First-principles data

| crystal | system | method | remark | result |
|---|---|---|---|---|
| bare NiAl(110) | reaction MoO2Cl2 → MoOCl2* + O* at a full inhibitor layer of aniline (bound by aniline → C6H6N* + ½ H2; 4.3 per nm²), 0.92 nm² cell, gas at 10 Pa | transition-state theory on optB88-vdW//r2SCAN+rVV10 | not checked against measurements; from a constrained structure, not a true saddle; the inhibitors move aside, over an unknown barrier; the top may be a constrained point on the way into the layer; with estimated vibrations | log₁₀ of the net reaction rate per surface site (s⁻¹) at 250 °C, side reactions ignored -10.2; log₁₀ of the net reaction rate per surface site (s⁻¹) at 400 °C, side reactions ignored -8.0; log₁₀ of the net reaction rate per surface site (s⁻¹) at 550 °C, side reactions ignored -7.2 |
| bare (111) face of copper | reaction Ru(chd)(CO)3 → RuC8H7O2* + H* + CO* (in which further bonds part too; Ru(chd)(CO)3 = tricarbonyl(1,3-cyclohexadiene)ruthenium), cell footprint 0.88 nm², gas pressure set to 10 Pa | transition-state theory on rev-vdW-DF2//r2SCAN+rVV10 | this method missed its lab check on sticking probabilities; a lower, reacted state exists | log10 of the forward rate constant from the adsorbed state (s⁻¹) at 250 °C 2.8 |
| (0001)-oriented wurtzite ZnO with a hydroxyl-terminated surface carrying 5.6 bridged OH groups/nm² | reaction O-[C3H9Si]* + HfCl4 → O-HfCl3* + [C3H9Si]Cl at a full inhibitor layer of (dimethylamino)trimethylsilane (bound by SiMe3(NMe2) + H* → SiC3H9* + C2H7N; 2.8 per nm²), cell footprint 1.44 nm², gas pressure set to 10 Pa | transition-state theory on ωB97M-V//r2SCAN+rVV10 | not checked against measurements; from a constrained structure, not a true saddle; the polar slab has an unscreened field; the top may be a constrained point on the way into the layer; with estimated vibrations | log₁₀ of the net reaction rate per surface site (s⁻¹) at 150 °C, side reactions ignored -2.9; log₁₀ of the net reaction rate per surface site (s⁻¹) at 250 °C, side reactions ignored -2.4; log₁₀ of the net reaction rate per surface site (s⁻¹) at 350 °C, side reactions ignored -2.1 |
| bare (110) face of molybdenum | reaction Mo(cht)(CO)3 → Mo(cht)(CO)2* + CO* (Mo(cht)(CO)3 = tricarbonyl(cycloheptatriene)molybdenum) at a full inhibitor layer of pyridine (bound by pyridine → C5H4N* + ½ H2; 4.6 per nm²), less one molecule per cell,, cell footprint 1.54 nm², gas pressure set to 10 Pa | transition-state theory on r2SCAN+rVV10 | not checked against measurements; from a constrained structure, not a true saddle; the inhibitors move aside, over an unknown barrier; the top may be a constrained point on the way into the layer; with estimated vibrations | base-10 logarithm of the Arrhenius A factor for reaction from the adsorbed precursor state in s⁻¹ at 250 °C 10.1 |
| a-HfO2 slab with 6.7 surface OH per nm² | reaction O-H* + ZrCp(NMe2)3 → O-Zr(C5H5)(NMe2)2* + HNMe2 (ZrCp(NMe2)3 = (cyclopentadienyl)tris(dimethylamido)zirconium) at a full inhibitor layer of aniline (bound by aniline + OH* → C6H6N* + H2O; 4.2 per nm²), 1.19 nm² of surface per supercell | r2SCAN+rVV10 | not checked against measurements; a surface atom is drawn up, over an unknown barrier; from a constrained structure, not a true saddle; one patch of a glass that a learned potential made | transition-state energy relative to the separated reactants 1.31 eV; activation barrier relative to the adsorbed state 2.06 eV |
| O-covered TiN(111) (1 ML O in the sites the next N layer would occupy), 1/3 of the O carrying H | reaction O-[C6H11]* + Hf(NMe2)4 → O-Hf(NMe2)3* + [C6H11]NMe2 (Hf(NMe2)4 = tetrakis(dimethylamido)hafnium) at a full inhibitor layer of 3-hexyne (bound by hexyne + H* → C6H11*; 3.1 per nm²), cell footprint 1.62 nm², gas pressure set to 10 Pa | transition-state theory on optB88-vdW//r2SCAN+rVV10 | not checked against measurements; from a constrained structure, not a true saddle; other bonds change too; the final products' energy is unknown; with estimated vibrations | log₁₀ of the net reaction rate per surface site (s⁻¹) at 150 °C, side reactions ignored -70.2; log₁₀ of the net reaction rate per surface site (s⁻¹) at 250 °C, side reactions ignored -57.8; log₁₀ of the net reaction rate per surface site (s⁻¹) at 350 °C, side reactions ignored -49.4 |
| bare Ru(0001) | Si(NCO)4 adsorbed, 1.01 nm² cell | r2SCAN+rVV10 | - | change in the cell's dipole moment on adsorption (positive if its positive end points outward) -0.19 e Å; adsorbate-induced work function shift 0.31 eV; shift in the adsorption energy due to zero-point vibrations -0.05 eV; entropy change upon adsorption within the harmonic approximation, T = 250 °C, p = 1 bar -286 J/(mol K) |
| a-Al2O3 slab with 7.2 surface OH per nm² | reaction [C6H6N]* + MoO2Br2 → Br* + [C6H6N]MoO2Br at a full inhibitor layer of aniline (bound by aniline + OH* → C6H6N* + H2O; 4.5 per nm²), cell footprint 1.11 nm², gas pressure set to 10 Pa | transition-state theory on optB88-vdW//r2SCAN+rVV10 | not checked against measurements; from a constrained structure, not a true saddle; one patch of a glass that a learned potential made; the slab has a lower form; the top may be a constrained point on the way into the layer; with estimated vibrations | log10 of the forward rate constant from the adsorbed state (s⁻¹) at 400 °C -0.2 |
| bare (110) face of tungsten | full inhibitor layer of butanethiol (bound by BuSH → C4H9S* + ½ H2), inhibitor coverage 6.1 nm⁻² (molecules), 1.48 nm² cell | RPBE//r2SCAN+rVV10 | r2SCAN+rVV10 missed its lab check on layers' densities and losses | mean reaction energy per molecule -1.00 eV |
| OH-terminated a-MoO3 (4.1 OH/nm²) as a model for molybdenum native oxide | reaction O-H* + Mo(C6H6)2 → O-Mo(C6H6)(C6H6·H)*, cell footprint 1.46 nm², gas pressure set to 10 Pa | transition-state theory on rev-vdW-DF2//r2SCAN+rVV10 | this method missed its lab check on sticking probabilities; a higher saddle may lie on the way; a lower path may exist; a structure isn't fully relaxed; an unconfirmed saddle; an upper limit; one patch of a glass that a learned potential made; with estimated vibrations | log10 of the forward rate constant from the adsorbed state (s⁻¹) at 250 °C 4.8 |
| model of the native oxide film on cobalt, wurtzite CoO(0001) with bridging OH at a surface density of 5.7 nm⁻² | H2O adsorbed on a full inhibitor layer of (dimethylamino)trimethylsilane (bound by SiMe3(NMe2) + H* → SiC3H9* + C2H7N; 2.8 per nm²), 1.40 nm² of surface per supercell | r2SCAN+rVV10 | this method missed its lab check on layers' densities and losses; includes a rearrangement of the surface | molecular ΔE_ads (negative for binding) -0.56 eV |
| a-SiO2 slab with 4.1 surface OH per nm² | reaction O-H* + Ru(EtCp)2 → O-Ru(EtCp)* + EtCpH (Ru(EtCp)2 = bis(ethylcyclopentadienyl)ruthenium) at a full inhibitor layer of benzotriazole (bound by benzotriazole + OH* → C6H4N3* + H2O; 2.1 per nm²), less one molecule per cell,, cell footprint 1.45 nm², gas pressure set to 10 Pa | transition-state theory on r2SCAN+rVV10 | not checked against measurements; one patch of a glass that a learned potential made; the reference layer relaxed to a lower form; the slab has a lower form; with estimated vibrations | base-10 logarithm of the product desorption rate constant in s⁻¹ at 250 °C 4.9; log10 of the reactive sticking probability at 250 °C -14.6 |
| amorphous Si3N4 surface with 4.3 NH2 nm⁻² and 4.3 NH nm⁻² | reaction N-H* + Y(MeCp)3 → N-Y(MeCp)2* + MeCpH (Y(MeCp)3 = tris(methylcyclopentadienyl)yttrium), cell footprint 1.16 nm², gas pressure set to 10 Pa | transition-state theory on optB88-vdW//r2SCAN+rVV10 | r2SCAN+rVV10 missed its lab check on sticking probabilities; its edge-sharing tetrahedra may be unusually reactive; one patch of a glass that a learned potential made; the reference surface relaxed to a lower form; the slab has a lower form | log₁₀ of the net reaction rate per surface site (s⁻¹) at 150 °C, side reactions ignored 0.7; log₁₀ of the net reaction rate per surface site (s⁻¹) at 250 °C, side reactions ignored 2.9; log₁₀ of the net reaction rate per surface site (s⁻¹) at 350 °C, side reactions ignored 2.4; log₁₀ of the net reaction rate per surface site (s⁻¹) at 450 °C, side reactions ignored 1.8 |
| Ru(0001) surface covered by disordered RuO2 with 3.8 OH/nm² (Ru native-oxide model) | reaction O-H* + Hf(NMe2)4 → O-Hf(NMe2)3* + HNMe2 (Hf(NMe2)4 = tetrakis(dimethylamido)hafnium) at a full inhibitor layer of bis(dimethylamino)dimethylsilane (bound by SiMe2(NMe2)2 + H* → SiC4H12N* + C2H7N; 1.9 per nm²), less one molecule per cell,, cell footprint 1.57 nm², gas pressure set to 10 Pa | transition-state theory on r2SCAN+rVV10 | not checked against measurements; from a constrained structure, not a true saddle; its electronic state is in doubt; one patch of a glass that a learned potential made; the products lie above the transition state; with estimated vibrations | log10 of the reactive sticking probability at 250 °C 0.0 |
| Cu2O(100) with 5.6 bridging OH per nm² (a model of copper's native oxide), carrying the product of O-H* + MoOCl4 → O-MoOCl3* + HCl | reaction MoOCl3* + H2 → MoHCl3(OH)*, 1.43 nm² cell, gas at 10 Pa | transition-state theory on r2SCAN+rVV10 | not checked against measurements; the precursor's own reaction is doubtful; with estimated vibrations | base-10 logarithm of the Arrhenius A factor for reaction from the adsorbed precursor state in s⁻¹ at 250 °C 9.7; log10 of the forward rate constant from the adsorbed state (s⁻¹) at 250 °C -5.0 |
| La2O3(0001) (hexagonal, hydroxylated, 10.0 OH/nm²) | reaction Ru(tmm)(CO)3 → Ru(tmm)(CO)2* + CO (Ru(tmm)(CO)3 = tricarbonyl(trimethylenemethane)ruthenium), cell footprint 1.20 nm², gas pressure set to 10 Pa | transition-state theory on optB88-vdW//r2SCAN+rVV10 | r2SCAN+rVV10 missed its lab check on sticking probabilities; a lower path may exist; includes a rearrangement of the surface; other bonds change too; the slab has a lower form; the surface has many forms, and lower ones may exist; with estimated vibrations | log₁₀ of the net reaction rate per surface site (s⁻¹) at 150 °C, side reactions ignored -9.8; log₁₀ of the net reaction rate per surface site (s⁻¹) at 250 °C, side reactions ignored -8.2; log₁₀ of the net reaction rate per surface site (s⁻¹) at 350 °C, side reactions ignored -7.0; log₁₀ of the net reaction rate per surface site (s⁻¹) at 450 °C, side reactions ignored -6.2 |